Calculated properties

GGA-PBEsol gives CoFe₃Cu in No. 10 a ΔHf of 0.12 eV atom⁻¹.

GGA-PBEsol predicts that NiAu₄In in No. 123 has a ΔHf of 0.00 eV atom⁻¹.

LDA gives Ti₃MoAl₂ in No. 123 (remark: doubtful: it includes the strain energy of another functional's geometry) a ΔHf of -0.37 eV atom⁻¹.

BEEF-vdW predicts that Sr₂CaPbTe₄ in No. 10 has a ΔHf of -1.41 eV atom⁻¹.

r²SCAN predicts that Mg₂AuIn in No. 123 has a ΔHf of -0.33 eV atom⁻¹.

GGA-PBEsol gives NaAlVO₄ in No. 82 a ΔHf of -2.42 eV atom⁻¹.

GGA-PBEsol predicts that Tl₂SCl₄IBr in No. 107 has a ΔHf of -0.56 eV atom⁻¹.

GAM predicts that ilmenite-type ZnSnO₃ has a ΔHf of -1.38 eV atom⁻¹.

r2SCAN+D3(BJ) gives LiAgCu in P3m1 a ΔHf of 0.05 eV atom⁻¹.

r²SCAN predicts that In5AlP3As3 in P3m1 has a ΔHf of -0.41 eV atom⁻¹.

SCAN gives CuAuMnGeSe₄ in No. 82 (remark: doubtful: it includes the strain energy of another functional's geometry) a ΔHf of -0.32 eV atom⁻¹.

MS1 predicts that Zr₃Pd₄Sb₄ in No. 121 has a ΔHf of -0.89 eV atom⁻¹.